First-principles data

- monoclinic ordered Ga0.2Al0.8P [Cm, No. 8], Cd_Al (site 1 of 4), site fraction 1/12: PBE unit cell dimension a 6.765 Å, cell parameter along the b axis 3.906 Å, length of lattice vector c 16.16 Å, mean dopant–neighbour distance over the 4 closest atoms 2.538 Å, atomic volume change ΔΩ/Ω0 1.385 %
- tetragonal Ru2PtNi (1 1 0) surface [P4mm, No. 99], slab thickness = 5.7 Å: PBE electron work function 5.01 eV
- trigonal Al5GaN6 (10-10) surface [P31m, No. 157], slab thickness = 9.4 Å: HSE06 IP 6.62 eV
- tetragonal CoPtNi (1 0 0) surface [P4/nmm, No. 129], slab thickness = 6.6 Å: PBEsol DOS near EF (about ±0.2 eV) 1.373 states/eV per atom, spin polarisation in the vicinity of the Fermi level -66.34 %, highest spin moment of any atom 1.938 μ_B
- InI, slab cut parallel to the (010) plane, about 12 Å thick, with potassium in place of the outermost indium: PBE CBM depth below vacuum 2.35 eV
- FeAsS [P21/c], (010) surface, 5.6 Å film: SevenNet-l3i5 (machine-learned potential) surface energy σ 1.01 J/m^2
- orthorhombic WTe2 [Pmn21, No. 31], freestanding sheet, 2 monolayers: PBE+D3(BJ) cleavage energy 0.58 J/m^2
- chalcopyrite BeSiAs2: HSE06@PBE calculated energy band gap 1.67 eV
- monoclinic ordered Mg0.125Zn0.875O [Pm, No. 6], neutral V_O (site 3 of 8), pure-element reservoirs, 32-atom supercell: RPBE (remark: doubtful: it includes the strain energy of another functional's geometry) E_f 3.28 eV
- GaAl2SbAs2 [P3m1]: PBE volume per atom 25.8 Å^3/atom
- Ag2CuSn [Pm], (010) surface, 16.0 Å film: r2SCAN electron work function 4.48 eV
- orthorhombic MnFeNi2 (1 1 0) surface [Pmmm, No. 47], slab thickness = 6.0 Å: PBEsol (remark: not the ground state) magnetic moment per atom 1.80 μB/atom
- CdI2-type SnSe2, freestanding sheet, number of layers: 1: PBEsol+D3 cleavage energy 0.41 J/m^2
- monoclinic In6S7 [P21/m, No. 11]: PBEsol average distance from In to its 4 nearest neighbors 2.675 Å
- tetragonal Al2AsPO8 [I-4, No. 82], Hg_Al, site fraction 1/4: r2SCAN (remark: doubtful: it includes the strain energy of another functional's geometry) energy of substitution 9.80 eV
- hexagonal TiB2 (11-20) surface, slab thickness = 9.1 Å: LDA calculated energy band gap 0.00 eV [measured: bulk TiB2 (P6/mmm): band gap 0 eV (a metal, no gap)]